First-principles data

Q: What does DFT-r2SCAN give for LiH2C5O4 (P-1) (at 300 K)?
A: The frequency below which heat is carried in 100 nm grains (90%) is 336 cm-1.

Task: estimate the r2SCAN+rVV10 result for Au<sub>3</sub>Bi<sub>4</sub>Ce<sub>3</sub> (I-43d) (at T = 600 K).
Answer: frequency below which heat is carried in 100 nm grains (50%) 27 cm-1 and frequency below which heat is carried in 100 nm grains (90%) 56 cm-1

Q: What does r2SCAN+U give for β-oxovanadium(IV) sulfate (at T = 600 K)?
A: The frequency below which heat is carried in 100 nm grains (50%) is 98 cm-1 and the frequency below which heat is carried in 100 nm grains (90%) is 928 cm-1.

Task: estimate the r2SCAN+rVV10 result for ClH<sub>2</sub>LuO<sub>2</sub> (P2<sub>1</sub>/m) (at T = 300 K).
Answer: frequency below which heat is carried in 100 nm grains (90%) 199 cm-1

Q: What does DFT-r2SCAN give for Be<sub>2</sub>F<sub>5</sub>Rb (C2) (at T = 300 K)?
A: The frequency below which heat is carried in 100 nm grains (50%) is 82 cm-1.

Q: What does r2SCAN+U give for CrCu<sub>6</sub>O<sub>8</sub> (Pm-3) (at T = 600 K)?
A: The frequency below which heat is carried in 100 nm grains (50%) is 77 cm-1 and the frequency below which heat is carried in 100 nm grains (90%) is 240 cm-1.

Q: What does DFT-r2SCAN give for Ca2Mg(CO3)3 (P31c) (at 300 K)?
A: The frequency below which heat is carried in 100 nm grains (90%) is 211 cm-1.

Q: What does r2SCAN+U give for quadruple perovskite Cu<sub>3</sub>Fe<sub>4</sub>NdO<sub>12</sub> (at T = 300 K)?
A: The frequency below which heat is carried in 100 nm grains (50%) is 91 cm-1 and the frequency below which heat is carried in 100 nm grains (90%) is 263 cm-1.